V2U2CuRbO12 (P2_1/c) by r2SCAN → magnetization M 0.00 Bohr magnetons per atom
AuCs3I2 (Amm2) by r2SCAN+rVV10 → magnetization M 0.00 Bohr magnetons per atom
Ti6O7 (Fm-3m) by r2SCAN → magnetization M 0.00 Bohr magnetons per atom
CaNiO3 (R-3) by r2SCAN+U → magnetization M 0.00 Bohr magnetons per atom